DFT results

Ti5Pt5Ge3Si2 [R3m, #160] by RPBE -> calculated lowest direct bandgap 1.264 eV
HfZrNbN3 [P3m1, #156], +2.4% biaxial strain in the (0001) plane by r2SCAN -> DOS within ~0.2 eV of EF 0.328 states/eV per atom, E_strained − E_unstrained 17.56 meV atom⁻¹, average in-plane normal stress (+ tensile, − compressive) 10.11 GPa